Computed values

We ran PBE on Ta3PdH3 (P4/mmm) and found that its magnetic moment is 0.00 μB per atom.